* otherwise hydrogen-terminated Si(110) surface, band of the Ge-H stretch of GeH2 bonded to Ge and Si (2 modes per cell) at the reacting site after the step Ge2H6(g) → Ge2H5* + H* (at two bonded surface atoms (bare Si and bare Si)), in-plane cell area of 1.3 nm²: GGA-PBEsol (remark: the product may have lower forms) mean internuclear distance r of the bonds taking part in the stretch 1.540 Å